First-principles data

AlH(CH3)2* → AlH(CH3)* + CH3* step on Al-terminated Al3Ta(110) already holding 8.6 CH3* per nm², 1.4 nm² of surface per periodic cell by harmonic transition-state theory on optB88-vdW//rev-vdW-DF2 (remark: the same calculation in rev-vdW-DF2 missed its lab check on clean surfaces' barriers; an adsorbed state may be short-lived; the layer has a lower arrangement that the search missed; the surface itself rearranges; the layer rearranges into a higher form than its reference, and a lower one may exist; only an estimate, as no saddle converged; may be too fast, as any rise to the separated fragments isn't counted; a reactant or product has no intact minimum) → decadic logarithm of the forward rate coefficient in s⁻¹ at 200 °C 1.9, decadic logarithm of the forward rate coefficient in s⁻¹ at 300 °C 3.2, decadic logarithm of the forward rate coefficient in s⁻¹ at 400 °C 4.1
the reaction CH3CH2I* → C2H5* + I* on Ir(111) precovered with 1.9 hfac per nm², 1.61 nm² cell, hfac: hexafluoroacetylacetonate by harmonic transition-state theory on r2SCAN+rVV10//rev-vdW-DF2 (remark: the same calculation in rev-vdW-DF2 missed its lab check on clean surfaces' barriers; further bonds break past the saddle) → decadic logarithm of the forward rate coefficient in s⁻¹ at 200 °C 9.8, decadic logarithm of the forward rate coefficient in s⁻¹ at 300 °C 10.3, decadic logarithm of the forward rate coefficient in s⁻¹ at 400 °C 10.6, log10(k_rev/s⁻¹) at 300 °C, per site at unit coverages 0.3
loss of one H from AlH2(N(CH3)3)* to form AlH(N(CH3)3)* and H* on Al-terminated Ni2Al3(10-11) by harmonic transition-state theory on optB88-vdW//rev-vdW-DF2 (remark: the same calculation in rev-vdW-DF2 missed its lab check on barriers) → decadic logarithm of the forward rate coefficient in s⁻¹ at 200 °C 9.8, decadic logarithm of the forward rate coefficient in s⁻¹ at 300 °C 10.5, decadic logarithm of the forward rate coefficient in s⁻¹ at 400 °C 10.9, log10(k_rev/s⁻¹) at 300 °C, per site at unit coverages 8.5
reaction Rh(acac)(cod)* + O* → Rh(cyclo[CH2CH2CHCHCH2CHCHCH])(acac)* + OH* on Rh(211) precovered with 7.9 O per nm², 1.78 nm² cell, acac: acetylacetonate, cod: 1,5-cyclooctadiene by harmonic transition-state theory on optB88-vdW//rev-vdW-DF2 (remark: the same calculation in rev-vdW-DF2 missed its lab check on clean surfaces' barriers; the surface itself rearranges; the layer rearranges into a higher form than its reference, and a lower one may exist; may be too fast, as any rise to the separated fragments isn't counted) → common logarithm of the rate constant of the forward reaction in s⁻¹ per site, at 200 °C and unit coverages -5.8, common logarithm of the rate constant of the forward reaction in s⁻¹ per site, at 300 °C and unit coverages -2.5, common logarithm of the rate constant of the forward reaction in s⁻¹ per site, at 400 °C and unit coverages -0.1
surface reaction SiH3N(CH3)2(ad) → N(CH3)2(ad) + SiH3(ad) on Si-terminated Mo3Si(110) after deposition of 8.9 Si atoms/nm², 1.35 nm² of surface per periodic cell by harmonic transition-state theory on rev-vdW-DF2 (remark: this method missed its lab check on clean surfaces' barriers; may be too fast, as any rise to the separated fragments isn't counted) → decadic logarithm of the forward rate coefficient in s⁻¹ at 200 °C 11.1, decadic logarithm of the forward rate coefficient in s⁻¹ at 300 °C 11.4, decadic logarithm of the forward rate coefficient in s⁻¹ at 400 °C 11.6, base-10 logarithm of the reactive sticking coefficient at 300 °C -0.1
reaction Cu(acac)2* → Cu(CH3C(O)CHC(CH2)O)(acac)* + H* on Al-terminated θ-CuAl2(001) precovered with 16.4 H per nm², 1.83 nm² cell, acac: acetylacetonate by harmonic transition-state theory on RPBE//rev-vdW-DF2 (remark: the surface itself rearranges; the layer rearranges into a higher form than its reference, and a lower one may exist; the barrier may be too high, as the path starts above the reactants' lowest state; may include a further rebuilding of the surface; may be too fast, as any rise to the separated fragments isn't counted) → decadic logarithm of the forward rate coefficient in s⁻¹ at 200 °C -7.5, decadic logarithm of the forward rate coefficient in s⁻¹ at 300 °C -4.1, decadic logarithm of the forward rate coefficient in s⁻¹ at 400 °C -1.7
step MoCl5* + Zn* → MoCl4* + ZnCl* on Mo(110) with a preadsorbed Zn coverage of 14.3 nm⁻², 1.12 nm² of surface per periodic cell by harmonic transition-state theory on RPBE//rev-vdW-DF2 (remark: close to its periodic image, so may depend on the cell's size; the path may rise further; only an estimate, as no saddle converged; may be too fast, as any rise to the separated fragments isn't counted) → common logarithm of the rate constant of the forward reaction in s⁻¹ per site, at 200 °C and unit coverages 7.3, common logarithm of the rate constant of the forward reaction in s⁻¹ per site, at 300 °C and unit coverages 8.1, common logarithm of the rate constant of the forward reaction in s⁻¹ per site, at 400 °C and unit coverages 8.6
reaction Ti(CH3CH(CH3)O)4* → Ti(CH3CH(CH3)O)3(CH3C(CH3)O)* + H* on Si-terminated C54-TiSi2(111) precovered with 2.8 CH3CH(CH3)O per nm², 1.82 nm² of surface per periodic cell by harmonic transition-state theory on RPBE//rev-vdW-DF2 (remark: the surface itself rearranges; the search may have missed a lower arrangement of the layer; may be too fast, as any rise to the separated fragments isn't counted; the reactant is unbound in this method, so this means little) → decadic logarithm of the forward rate coefficient in s⁻¹ at 200 °C -5.5, decadic logarithm of the forward rate coefficient in s⁻¹ at 300 °C -2.4, decadic logarithm of the forward rate coefficient in s⁻¹ at 400 °C -0.2
CH3CH2CH3(a) → CH3CHCH3(a) + H(a) on Ti5Si3(0001)-Si/Ti by harmonic transition-state theory on rev-vdW-DF2 (remark: this method missed its lab check on barriers; the program warned about an electronic state) → decadic logarithm of the forward rate coefficient in s⁻¹ at 200 °C 10.3, decadic logarithm of the forward rate coefficient in s⁻¹ at 300 °C 10.6, decadic logarithm of the forward rate coefficient in s⁻¹ at 400 °C 10.9, log10(k_rev/s⁻¹) at 300 °C, per site at unit coverages -4.7, base-10 logarithm of the reactive sticking coefficient at 300 °C -1.7
Al(CH3)3I* + ZrI3* → Al(CH3)2I* + Zr(CH3)I3* over Al-terminated ZrAl3(110) in the D0_23 structure by harmonic transition-state theory on r2SCAN+rVV10//rev-vdW-DF2 (remark: the same calculation in rev-vdW-DF2 missed its lab check on barriers; an adsorbate has partly split; the saddle is only one stage's, and another may be higher; the barrier may be too low, as DFT didn't follow the whole path; DFT didn't follow the whole path) → common logarithm of the rate constant of the forward reaction in s⁻¹ per site, at 200 °C and unit coverages 7.5, common logarithm of the rate constant of the forward reaction in s⁻¹ per site, at 300 °C and unit coverages 8.1, common logarithm of the rate constant of the forward reaction in s⁻¹ per site, at 400 °C and unit coverages 8.6
Hf(NH)Cl2*-to-Hf(HCl)NCl* step over the Hf/N-terminated HfN(100) facet by harmonic transition-state theory on RPBE//rev-vdW-DF2 → decadic logarithm of the forward rate coefficient in s⁻¹ at 200 °C -15.8, decadic logarithm of the forward rate coefficient in s⁻¹ at 300 °C -10.6, decadic logarithm of the forward rate coefficient in s⁻¹ at 400 °C -7.0, log10 of the reverse rate coefficient in s⁻¹ at 300 °C 11.1
MoSi2(110) surface step MoCl5(a) → MoCl4(a) + Cl(a) (tetragonal phase, Mo/Si-terminated) by harmonic transition-state theory on optB88-vdW//rev-vdW-DF2 (remark: the same calculation in rev-vdW-DF2 missed its lab check on barriers) → decadic logarithm of the forward rate coefficient in s⁻¹ at 200 °C 8.8, decadic logarithm of the forward rate coefficient in s⁻¹ at 300 °C 9.6, decadic logarithm of the forward rate coefficient in s⁻¹ at 400 °C 10.1, log10(k_rev/s⁻¹) at 300 °C, per site at unit coverages 4.1, base-10 logarithm of the reactive sticking coefficient at 300 °C 0.0